Relaxed structures from a DFT study of a neutral Al atom on Si's site in H-covered Si(001)-2×1

They can include metastable forms, forms that only their symmetry keeps from distorting, and reference structures, such as a clean host or a free molecule. Many lattices were held, and may come from another functional. Learned potentials proposed many of the starting structures, and made any amorphous part.

A slab (1 Al, 48 H and 223 Si atoms, net moment 1 μB), relaxed in r2SCAN+rVV10 with the first 64 atoms held:
272
Lattice="15.3748 0 0 0 15.3748 0 0 0 32.5" pbc="T T F"
H 1.133 1.922 6
H 2.711 1.922 6
H 4.977 1.922 6
H 6.554 1.922 6
H 8.82 1.922 6
H 10.398 1.922 6
H 12.664 1.922 6
H 14.242 1.922 6
H 1.133 5.766 6
H 2.711 5.766 6
H 4.977 5.766 6
H 6.554 5.766 6
H 8.82 5.766 6
H 10.398 5.766 6
H 12.664 5.766 6
H 14.242 5.766 6
H 1.133 9.609 6
H 2.711 9.609 6
H 4.977 9.609 6
H 6.554 9.609 6
H 8.82 9.609 6
H 10.398 9.609 6
H 12.664 9.609 6
H 14.242 9.609 6
H 1.133 13.453 6
H 2.711 13.453 6
H 4.977 13.453 6
H 6.554 13.453 6
H 8.82 13.453 6
H 10.398 13.453 6
H 12.664 13.453 6
H 14.242 13.453 6
Si 0 1.922 6.968
Si 3.844 1.922 6.968
Si 7.687 1.922 6.968
Si 11.531 1.922 6.968
Si 0 5.766 6.968
Si 3.844 5.766 6.968
Si 7.687 5.766 6.968
Si 11.531 5.766 6.968
Si 0 9.609 6.968
Si 3.844 9.609 6.968
Si 7.687 9.609 6.968
Si 11.531 9.609 6.968
Si 0 13.453 6.968
Si 3.844 13.453 6.968
Si 7.687 13.453 6.968
Si 11.531 13.453 6.968
Si 0 0 8.327
Si 3.844 0 8.327
Si 7.687 0 8.327
Si 11.531 0 8.327
Si 0 3.844 8.327
Si 3.844 3.844 8.327
Si 7.687 3.844 8.327
Si 11.531 3.844 8.327
Si 0 7.687 8.327
Si 3.844 7.687 8.327
Si 7.687 7.687 8.327
Si 11.531 7.687 8.327
Si 0 11.531 8.327
Si 3.844 11.531 8.327
Si 7.687 11.531 8.327
Si 11.531 11.531 8.327
Si 1.922 0.002 9.679
Si 5.766 0.001 9.687
Si 9.609 0.001 9.68
Si 13.453 0.001 9.687
Si 1.922 3.845 9.679
Si 5.765 3.845 9.686
Si 9.609 3.845 9.68
Si 13.453 3.845 9.686
Si 1.922 7.688 9.679
Si 5.765 7.688 9.686
Si 9.609 7.688 9.679
Si 13.453 7.688 9.686
Si 1.922 11.53 9.678
Si 5.765 11.532 9.686
Si 9.609 11.531 9.679
Si 13.453 11.531 9.686
Si 1.922 1.923 11.033
Si 5.766 1.923 11.046
Si 9.61 1.922 11.034
Si 13.454 1.923 11.046
Si 1.922 5.767 11.033
Si 5.766 5.766 11.045
Si 9.61 5.766 11.034
Si 13.454 5.766 11.046
Si 1.922 9.61 11.033
Si 5.766 9.61 11.045
Si 9.61 9.61 11.033
Si 13.454 9.61 11.045
Si 1.922 13.451 11.029
Si 5.766 13.453 11.045
Si 9.61 13.452 11.032
Si 13.454 13.453 11.045
Si 0.008 1.925 12.397
Si 3.836 1.926 12.397
Si 7.695 1.925 12.396
Si 11.524 1.925 12.397
Si 0.008 5.767 12.396
Si 3.836 5.769 12.396
Si 7.695 5.767 12.396
Si 11.525 5.767 12.397
Si 0.007 9.61 12.397
Si 3.837 9.612 12.397
Si 7.695 9.61 12.396
Si 11.524 9.611 12.396
Si 0.009 13.453 12.394
Si 3.835 13.455 12.393
Si 7.696 13.455 12.395
Si 11.524 13.455 12.396
Si 0.017 -0.001 13.75
Si 3.829 0.001 13.75
Si 7.7 0 13.753
Si 11.522 0 13.754
Si 0.013 3.847 13.755
Si 3.832 3.848 13.754
Si 7.7 3.845 13.755
Si 11.522 3.846 13.756
Si 0.013 7.689 13.755
Si 3.833 7.69 13.754
Si 7.7 7.689 13.754
Si 11.522 7.689 13.754
Si 0.014 11.531 13.754
Si 3.831 11.534 13.752
Si 7.699 11.531 13.754
Si 11.522 11.531 13.754
Si 1.923 0.008 15.137
Si 5.762 0.002 15.081
Si 9.61 0.007 15.134
Si 13.459 -0.001 15.08
Si 5.765 3.85 15.088
Si 9.61 3.848 15.136
Si 13.455 3.847 15.089
Si 1.922 3.851 15.137
Si 1.922 7.693 15.138
Si 5.766 7.691 15.088
Si 9.61 7.689 15.134
Si 13.454 7.689 15.089
Si 1.922 11.537 15.137
Si 5.765 11.539 15.086
Si 9.61 11.535 15.134
Si 13.453 11.535 15.089
Si 5.76 1.92 16.426
Si 13.463 1.917 16.426
Si 5.767 5.771 16.439
Si 13.456 5.768 16.44
Si 5.76 9.615 16.432
Si 13.459 9.61 16.438
Si 5.765 13.458 16.436
Si 13.457 13.455 16.437
Si 1.924 1.931 16.506
Si 9.611 1.926 16.505
Si 1.924 5.772 16.506
Si 9.611 5.768 16.506
Si 1.923 9.615 16.504
Si 9.61 9.608 16.505
Si 1.923 13.46 16.502
Si 9.611 13.455 16.502
Si 3.881 1.935 17.828
Si 7.641 1.929 17.812
Si 11.581 1.924 17.811
Si 15.34 1.935 17.828
Si 3.88 5.775 17.83
Si 7.654 5.771 17.828
Si 11.566 5.766 17.829
Si 15.342 5.775 17.831
Si 3.878 9.618 17.829
Si 7.648 9.623 17.82
Si 11.567 9.617 17.826
Si 15.342 9.617 17.831
Si 3.877 13.464 17.827
Si 7.654 13.464 17.824
Si 11.567 13.461 17.824
Si 15.343 13.463 17.828
Si 3.895 0.013 19.183
Si 7.639 0.011 19.182
Si 11.584 0.007 19.182
Si 15.328 0.012 19.184
Si 7.638 3.837 19.178
Si 11.587 3.831 19.178
Si 3.902 3.856 19.191
Si 15.322 3.856 19.192
Si 3.897 7.698 19.189
Si 7.631 7.694 19.187
Si 11.588 7.684 19.193
Si 15.324 7.697 19.191
Si 3.894 11.542 19.184
Si 7.638 11.539 19.186
Si 11.583 11.535 19.188
Si 15.328 11.541 19.186
Si 1.924 0.016 20.441
Si 9.611 0.017 20.434
Si 9.612 3.841 20.4
Si 1.925 3.856 20.437
Si 1.924 7.701 20.44
Si 9.605 7.775 20.405
Si 1.924 11.543 20.442
Si 9.61 11.566 20.438
Si 5.767 0.018 20.638
Si 13.455 0.017 20.639
Si 5.764 11.546 20.641
Si 13.456 11.543 20.643
Si 5.774 3.869 20.651
Si 13.447 3.868 20.652
Si 5.764 7.696 20.654
Si 13.456 7.693 20.657
Si 9.613 1.94 21.743
Si 1.925 1.938 21.761
Si 1.926 5.778 21.755
Al 9.621 5.77 21.831
Si 1.924 9.622 21.762
Si 9.611 9.643 21.765
Si 1.924 13.467 21.758
Si 9.611 13.478 21.76
Si 5.773 1.941 22.034
Si 13.451 1.939 22.036
Si 5.771 9.625 22.038
Si 13.449 9.623 22.04
Si 5.768 13.471 22.032
Si 13.453 13.469 22.033
Si 5.762 5.783 22.072
Si 13.463 5.78 22.076
Si 0.113 1.939 23.259
Si 3.736 1.939 23.26
Si 7.812 1.964 23.251
Si 11.412 1.961 23.253
Si 0.133 5.78 23.254
Si 3.718 5.781 23.256
Si 0.113 9.623 23.261
Si 3.733 9.624 23.263
Si 7.805 9.631 23.266
Si 11.415 9.628 23.268
Si 0.114 13.468 23.258
Si 3.732 13.469 23.26
Si 7.802 13.484 23.259
Si 11.419 13.481 23.26
Si 7.729 5.817 23.361
Si 11.498 5.811 23.37
Si 0.72 0.017 24.475
Si 3.125 0.017 24.476
Si 8.407 0.037 24.469
Si 10.813 0.034 24.469
Si 0.723 3.859 24.479
Si 3.126 3.859 24.479
Si 8.404 3.876 24.502
Si 10.821 3.871 24.507
Si 0.722 7.701 24.479
Si 3.125 7.702 24.48
Si 8.4 7.731 24.533
Si 10.819 7.728 24.535
Si 0.72 11.546 24.477
Si 3.125 11.547 24.478
Si 8.406 11.56 24.474
Si 10.812 11.558 24.475
H 0.183 0.013 25.868
H 3.661 0.013 25.869
H 7.87 0.032 25.861
H 11.35 0.03 25.862
H 7.902 3.767 25.905
H 11.312 3.753 25.914
H 0.18 3.86 25.869
H 3.668 3.86 25.87
H 0.179 7.699 25.869
H 3.667 7.7 25.87
H 7.896 7.862 25.934
H 11.316 7.863 25.938
H 0.182 11.549 25.869
H 3.661 11.549 25.87
H 7.87 11.564 25.867
H 11.347 11.563 25.868

A slab (1 Al, 48 H and 223 Si atoms, net moment 1 μB), relaxed in r2SCAN+rVV10 with the first 64 atoms held:
272
Lattice="15.3748 0 0 0 15.3748 0 0 0 32.5" pbc="T T F"
H 1.133 1.922 6
H 2.711 1.922 6
H 4.977 1.922 6
H 6.554 1.922 6
H 8.82 1.922 6
H 10.398 1.922 6
H 12.664 1.922 6
H 14.242 1.922 6
H 1.133 5.766 6
H 2.711 5.766 6
H 4.977 5.766 6
H 6.554 5.766 6
H 8.82 5.766 6
H 10.398 5.766 6
H 12.664 5.766 6
H 14.242 5.766 6
H 1.133 9.609 6
H 2.711 9.609 6
H 4.977 9.609 6
H 6.554 9.609 6
H 8.82 9.609 6
H 10.398 9.609 6
H 12.664 9.609 6
H 14.242 9.609 6
H 1.133 13.453 6
H 2.711 13.453 6
H 4.977 13.453 6
H 6.554 13.453 6
H 8.82 13.453 6
H 10.398 13.453 6
H 12.664 13.453 6
H 14.242 13.453 6
Si 0 1.922 6.968
Si 3.844 1.922 6.968
Si 7.687 1.922 6.968
Si 11.531 1.922 6.968
Si 0 5.766 6.968
Si 3.844 5.766 6.968
Si 7.687 5.766 6.968
Si 11.531 5.766 6.968
Si 0 9.609 6.968
Si 3.844 9.609 6.968
Si 7.687 9.609 6.968
Si 11.531 9.609 6.968
Si 0 13.453 6.968
Si 3.844 13.453 6.968
Si 7.687 13.453 6.968
Si 11.531 13.453 6.968
Si 0 0 8.327
Si 3.844 0 8.327
Si 7.687 0 8.327
Si 11.531 0 8.327
Si 0 3.844 8.327
Si 3.844 3.844 8.327
Si 7.687 3.844 8.327
Si 11.531 3.844 8.327
Si 0 7.687 8.327
Si 3.844 7.687 8.327
Si 7.687 7.687 8.327
Si 11.531 7.687 8.327
Si 0 11.531 8.327
Si 3.844 11.531 8.327
Si 7.687 11.531 8.327
Si 11.531 11.531 8.327
Si 1.922 -0.001 9.68
Si 5.766 0 9.686
Si 9.609 0 9.68
Si 13.453 0 9.682
Si 1.922 3.843 9.681
Si 5.765 3.844 9.687
Si 9.609 3.844 9.681
Si 13.453 3.843 9.686
Si 1.922 7.687 9.68
Si 5.766 7.687 9.687
Si 9.609 7.687 9.681
Si 13.453 7.687 9.685
Si 1.922 11.53 9.68
Si 5.766 11.53 9.687
Si 9.609 11.531 9.68
Si 13.453 11.531 9.686
Si 1.923 1.921 11.035
Si 5.765 1.921 11.045
Si 9.608 1.922 11.035
Si 13.453 1.919 11.041
Si 1.922 5.765 11.035
Si 5.765 5.765 11.046
Si 9.608 5.766 11.035
Si 13.453 5.766 11.044
Si 1.922 9.609 11.035
Si 5.765 9.609 11.045
Si 9.608 9.61 11.035
Si 13.453 9.609 11.044
Si 1.922 13.453 11.035
Si 5.765 13.453 11.045
Si 9.608 13.453 11.035
Si 13.452 13.456 11.041
Si 0.005 1.918 12.393
Si 3.838 1.921 12.398
Si 7.692 1.921 12.398
Si 11.526 1.918 12.393
Si 0.006 5.765 12.396
Si 3.838 5.765 12.398
Si 7.693 5.765 12.398
Si 11.525 5.765 12.396
Si 0.007 9.609 12.396
Si 3.838 9.608 12.398
Si 7.694 9.608 12.398
Si 11.525 9.609 12.396
Si 0.005 13.455 12.393
Si 3.838 13.452 12.398
Si 7.692 13.452 12.398
Si 11.526 13.456 12.393
Si 0.006 3.839 13.748
Si 11.524 3.839 13.747
Si 0.005 11.535 13.747
Si 11.524 11.535 13.747
Si 0.01 -0.001 13.755
Si 3.832 -0.001 13.756
Si 7.695 -0.001 13.756
Si 11.518 0 13.756
Si 3.833 3.844 13.755
Si 7.696 3.843 13.755
Si 0.01 7.687 13.754
Si 3.833 7.687 13.756
Si 7.696 7.686 13.756
Si 11.519 7.687 13.753
Si 3.833 11.53 13.755
Si 7.696 11.53 13.755
Si 1.922 -0.001 15.136
Si 5.764 -0.001 15.094
Si 13.451 -0.001 15.089
Si 1.916 3.837 15.124
Si 5.765 3.846 15.094
Si 9.615 3.836 15.123
Si 13.452 3.843 15.088
Si 1.922 7.686 15.134
Si 5.765 7.686 15.094
Si 9.609 7.686 15.134
Si 13.452 7.686 15.089
Si 1.915 11.536 15.123
Si 5.765 11.525 15.094
Si 9.615 11.535 15.123
Si 13.452 11.53 15.088
Si 9.606 15.373 15.137
Si 5.764 1.923 16.441
Si 13.451 1.922 16.437
Si 5.764 5.768 16.447
Si 13.451 5.764 16.438
Si 5.763 9.605 16.447
Si 13.45 9.608 16.438
Si 5.763 13.449 16.441
Si 13.45 13.451 16.437
Si 1.922 1.923 16.5
Si 9.606 1.922 16.5
Si 1.914 5.755 16.488
Si 9.614 5.753 16.486
Si 1.913 9.62 16.486
Si 9.613 9.619 16.486
Si 9.604 13.449 16.5
Si 1.922 13.45 16.499
Si 3.876 1.925 17.831
Si 7.652 1.925 17.832
Si 11.56 1.922 17.824
Si 15.341 1.923 17.823
Si 3.859 5.768 17.816
Si 7.672 5.766 17.814
Si 11.561 5.765 17.824
Si 15.341 5.766 17.824
Si 3.857 9.604 17.814
Si 7.671 9.602 17.815
Si 11.561 9.604 17.824
Si 15.341 9.605 17.824
Si 3.875 13.447 17.831
Si 7.651 13.444 17.832
Si 11.56 13.447 17.823
Si 15.341 13.449 17.823
Si 3.89 -0.001 19.185
Si 11.573 3.843 19.182
Si 15.326 3.845 19.182
Si 3.894 3.852 19.188
Si 7.631 3.851 19.188
Si 3.847 7.689 19.157
Si 7.673 7.684 19.157
Si 11.583 7.683 19.189
Si 15.315 7.686 19.189
Si 3.891 11.521 19.186
Si 7.63 11.518 19.188
Si 11.572 11.525 19.181
Si 15.325 11.527 19.181
Si 7.633 15.372 19.185
Si 11.571 15.371 19.176
Si 15.326 15.373 19.176
Si 1.921 3.847 20.442
Si 9.603 3.845 20.442
Si 1.909 7.684 20.433
Si 9.615 7.681 20.43
Si 1.92 11.522 20.441
Si 9.603 11.521 20.441
Si 1.917 15.372 20.44
Si 9.605 15.37 20.44
Si 13.449 3.843 20.631
Si 13.449 7.684 20.632
Si 13.449 11.525 20.631
Si 5.762 15.372 20.645
Si 13.448 15.371 20.622
Si 5.762 3.841 20.656
Al 5.763 7.681 20.664
Si 5.76 11.527 20.654
Si 1.917 1.922 21.757
Si 9.607 1.92 21.757
Si 1.929 5.765 21.769
Si 9.595 5.764 21.769
Si 1.925 9.604 21.768
Si 9.594 9.601 21.765
Si 1.914 13.448 21.756
Si 9.605 13.445 21.756
Si 5.762 1.917 22.038
Si 13.449 1.915 22.016
Si 13.449 5.764 22.028
Si 13.446 9.604 22.028
Si 5.759 13.453 22.037
Si 13.447 13.453 22.016
Si 5.761 5.71 22.11
Si 5.755 9.661 22.106
Si 0.1 1.916 23.248
Si 11.423 1.914 23.25
Si 0.098 13.452 23.249
Si 11.421 13.451 23.249
Si 3.719 1.923 23.264
Si 7.803 1.924 23.264
Si 3.722 5.737 23.297
Si 7.8 5.736 23.296
Si 0.107 5.76 23.256
Si 11.416 5.76 23.257
Si 0.104 9.607 23.256
Si 3.719 9.627 23.295
Si 7.798 9.625 23.29
Si 11.413 9.606 23.256
Si 3.718 13.443 23.263
Si 7.801 13.443 23.262
Si 0.68 3.832 24.482
Si 3.079 3.825 24.508
Si 8.445 3.825 24.508
Si 10.844 3.832 24.482
Si 0.705 7.684 24.478
Si 3.111 7.683 24.49
Si 8.406 7.683 24.489
Si 10.812 7.684 24.478
Si 0.677 11.535 24.482
Si 3.077 11.541 24.505
Si 8.439 11.539 24.503
Si 10.839 11.534 24.48
Si 0.704 15.371 24.469
Si 3.109 15.37 24.473
Si 8.411 15.37 24.473
Si 10.816 15.37 24.47
H 0.113 3.824 25.862
H 3.606 3.799 25.904
H 7.917 3.8 25.904
H 11.412 3.823 25.863
H 0.156 7.685 25.866
H 3.626 7.685 25.892
H 7.89 7.686 25.89
H 11.361 7.685 25.866
H 0.111 11.545 25.862
H 11.404 11.541 25.861
H 3.607 11.565 25.901
H 7.911 11.561 25.898
H 0.161 15.372 25.86
H 3.64 15.369 25.868
H 7.88 15.37 25.868
H 11.358 15.369 25.86

A slab (1 Al, 48 H and 223 Si atoms, net moment 1 μB), relaxed in r2SCAN+rVV10 with the first 64 atoms held:
272
Lattice="15.3748 0 0 0 15.3748 0 0 0 32.5" pbc="T T F"
H 1.133 1.922 6
H 2.711 1.922 6
H 4.977 1.922 6
H 6.554 1.922 6
H 8.82 1.922 6
H 10.398 1.922 6
H 12.664 1.922 6
H 14.242 1.922 6
H 1.133 5.766 6
H 2.711 5.766 6
H 4.977 5.766 6
H 6.554 5.766 6
H 8.82 5.766 6
H 10.398 5.766 6
H 12.664 5.766 6
H 14.242 5.766 6
H 1.133 9.609 6
H 2.711 9.609 6
H 4.977 9.609 6
H 6.554 9.609 6
H 8.82 9.609 6
H 10.398 9.609 6
H 12.664 9.609 6
H 14.242 9.609 6
H 1.133 13.453 6
H 2.711 13.453 6
H 4.977 13.453 6
H 6.554 13.453 6
H 8.82 13.453 6
H 10.398 13.453 6
H 12.664 13.453 6
H 14.242 13.453 6
Si 0 1.922 6.968
Si 3.844 1.922 6.968
Si 7.687 1.922 6.968
Si 11.531 1.922 6.968
Si 0 5.766 6.968
Si 3.844 5.766 6.968
Si 7.687 5.766 6.968
Si 11.531 5.766 6.968
Si 0 9.609 6.968
Si 3.844 9.609 6.968
Si 7.687 9.609 6.968
Si 11.531 9.609 6.968
Si 0 13.453 6.968
Si 3.844 13.453 6.968
Si 7.687 13.453 6.968
Si 11.531 13.453 6.968
Si 0 0 8.327
Si 3.844 0 8.327
Si 7.687 0 8.327
Si 11.531 0 8.327
Si 0 3.844 8.327
Si 3.844 3.844 8.327
Si 7.687 3.844 8.327
Si 11.531 3.844 8.327
Si 0 7.687 8.327
Si 3.844 7.687 8.327
Si 7.687 7.687 8.327
Si 11.531 7.687 8.327
Si 0 11.531 8.327
Si 3.844 11.531 8.327
Si 7.687 11.531 8.327
Si 11.531 11.531 8.327
Si 1.922 0 9.677
Si 5.766 -0.001 9.687
Si 9.609 0 9.68
Si 13.452 0.001 9.687
Si 1.922 3.845 9.679
Si 5.765 3.844 9.687
Si 9.609 3.844 9.68
Si 13.453 3.845 9.687
Si 1.922 7.687 9.679
Si 5.765 7.687 9.687
Si 9.609 7.687 9.681
Si 13.453 7.688 9.687
Si 1.922 11.53 9.679
Si 5.766 11.53 9.687
Si 9.61 11.531 9.68
Si 13.453 11.531 9.687
Si 1.922 1.921 11.029
Si 5.766 1.921 11.045
Si 9.609 1.922 11.033
Si 13.451 1.923 11.046
Si 1.922 5.766 11.034
Si 5.766 5.765 11.046
Si 9.609 5.766 11.035
Si 13.451 5.767 11.046
Si 1.922 9.608 11.034
Si 5.767 9.608 11.046
Si 9.609 9.609 11.035
Si 13.452 9.61 11.047
Si 1.922 13.454 11.029
Si 5.767 13.452 11.046
Si 9.609 13.453 11.033
Si 13.451 13.454 11.045
Si 0.008 1.92 12.393
Si 3.835 1.92 12.393
Si 7.695 1.922 12.398
Si 11.522 1.923 12.398
Si 0.006 5.766 12.398
Si 3.836 5.766 12.397
Si 7.694 5.766 12.399
Si 11.523 5.767 12.399
Si 0.008 9.609 12.397
Si 3.838 9.609 12.398
Si 7.695 9.608 12.399
Si 11.524 9.609 12.399
Si 0.009 13.455 12.392
Si 3.836 13.455 12.393
Si 7.696 13.452 12.398
Si 11.523 13.453 12.398
Si 0.014 3.841 13.749
Si 3.828 3.841 13.749
Si 0.015 11.535 13.748
Si 3.829 11.534 13.749
Si 0.011 0 13.752
Si 3.832 0 13.753
Si 7.699 -0.001 13.755
Si 11.519 0.001 13.755
Si 7.7 3.844 13.756
Si 11.518 3.845 13.757
Si 0.011 7.687 13.756
Si 3.833 7.687 13.757
Si 7.699 7.687 13.758
Si 11.518 7.688 13.758
Si 7.7 11.53 13.756
Si 11.518 11.531 13.757
Si 1.921 0 15.133
Si 5.765 0 15.087
Si 9.609 0 15.137
Si 13.453 0 15.087
Si 1.921 3.843 15.134
Si 5.76 3.837 15.081
Si 9.608 3.85 15.142
Si 13.456 3.838 15.082
Si 1.922 7.688 15.139
Si 5.767 7.687 15.094
Si 9.609 7.688 15.142
Si 13.451 7.688 15.094
Si 1.922 11.532 15.134
Si 5.762 11.536 15.082
Si 9.609 11.525 15.143
Si 13.458 11.538 15.08
Si 5.763 1.921 16.435
Si 13.453 1.922 16.435
Si 5.758 5.755 16.429
Si 13.458 5.756 16.43
Si 5.758 9.618 16.43
Si 13.459 9.621 16.428
Si 5.763 13.453 16.435
Si 13.453 13.454 16.435
Si 1.921 1.921 16.5
Si 9.608 1.923 16.502
Si 1.921 5.764 16.502
Si 9.608 5.771 16.515
Si 1.921 9.612 16.502
Si 9.609 9.604 16.515
Si 1.92 13.454 16.5
Si 9.608 13.452 16.502
Si 3.876 1.922 17.826
Si 7.65 1.923 17.825
Si 11.565 1.923 17.825
Si 15.34 1.922 17.825
Si 3.876 5.765 17.827
Si 7.64 5.765 17.826
Si 11.576 5.767 17.826
Si 15.34 5.766 17.827
Si 3.877 9.609 17.828
Si 7.641 9.607 17.828
Si 11.579 9.609 17.824
Si 15.34 9.609 17.827
Si 3.876 13.453 17.826
Si 7.651 13.452 17.826
Si 11.565 13.452 17.825
Si 15.34 13.453 17.825
Si 3.891 0 19.183
Si 7.635 0 19.18
Si 11.58 0 19.18
Si 15.323 0 19.183
Si 3.891 3.842 19.183
Si 7.637 3.842 19.185
Si 11.577 3.843 19.184
Si 15.324 3.843 19.183
Si 3.875 7.687 19.187
Si 7.558 7.686 19.166
Si 11.653 7.689 19.164
Si 15.338 7.688 19.187
Si 3.89 11.532 19.183
Si 7.636 11.532 19.185
Si 11.578 11.531 19.183
Si 15.324 11.532 19.183
Si 1.92 0 20.439
Si 9.607 0 20.432
Si 1.92 3.843 20.438
Si 9.607 3.815 20.445
Si 1.919 7.687 20.439
Al 9.608 7.687 20.428
Si 1.92 11.531 20.438
Si 9.608 11.559 20.444
Si 5.764 0 20.639
Si 13.45 0 20.639
Si 5.763 3.843 20.639
Si 13.451 3.843 20.637
Si 5.733 7.687 20.64
Si 13.479 7.687 20.638
Si 5.763 11.531 20.638
Si 13.451 11.532 20.637
Si 1.919 1.922 21.759
Si 9.606 1.902 21.758
Si 9.603 5.697 21.781
Si 1.919 5.765 21.758
Si 1.919 9.61 21.758
Si 9.605 9.678 21.78
Si 1.919 13.452 21.758
Si 9.606 13.472 21.757
Si 5.764 1.922 22.034
Si 13.447 1.922 22.034
Si 5.765 5.762 22.038
Si 13.445 5.762 22.036
Si 5.765 9.613 22.037
Si 13.446 9.613 22.035
Si 5.763 13.453 22.034
Si 13.447 13.453 22.033
Si 0.109 1.922 23.258
Si 3.728 1.922 23.26
Si 7.8 1.923 23.26
Si 11.411 1.923 23.261
Si 7.796 5.744 23.274
Si 11.413 5.744 23.273
Si 0.108 5.762 23.257
Si 3.727 5.762 23.259
Si 0.109 9.612 23.257
Si 3.727 9.612 23.259
Si 7.797 9.629 23.273
Si 11.414 9.63 23.272
Si 0.109 13.453 23.258
Si 3.728 13.452 23.26
Si 7.799 13.451 23.259
Si 11.412 13.451 23.26
Si 0.715 0 24.476
Si 3.12 0 24.477
Si 8.401 0 24.477
Si 10.808 -0.001 24.477
Si 0.715 3.843 24.478
Si 3.119 3.843 24.479
Si 8.399 3.831 24.507
Si 10.809 3.831 24.506
Si 0.713 7.687 24.472
Si 3.119 7.687 24.473
Si 8.404 7.687 24.462
Si 10.807 7.687 24.461
Si 0.715 11.532 24.478
Si 3.12 11.532 24.479
Si 8.399 11.543 24.505
Si 10.809 11.543 24.505
H 0.177 0 25.868
H 3.657 -0.001 25.87
H 7.865 -0.001 25.87
H 11.344 -0.001 25.871
H 0.176 3.84 25.87
H 3.658 3.84 25.871
H 7.862 3.779 25.9
H 11.347 3.782 25.899
H 0.177 7.687 25.865
H 3.655 7.688 25.867
H 7.88 7.688 25.861
H 11.332 7.687 25.859
H 0.176 11.534 25.87
H 3.658 11.534 25.871
H 7.862 11.594 25.898
H 11.347 11.593 25.898
